DFT results

With ωB97X-D3(BJ), we obtain for the transition state of the gas-phase silylation SiH2I2 + SiH2Cl2 → SiH2ISiHCl2 + HI (singlet path) a breaking Si–I bond length of 2.88 Å, a breaking-bond Si-I MBO of 0.55, a breaking H–Si bond length of 1.76 Å, a breaking-bond H-Si MBO of 0.32, a silicon–silicon separation in the developing bond of 2.61 Å and a forming-bond Si-Si bond order (Mayer) of 0.46.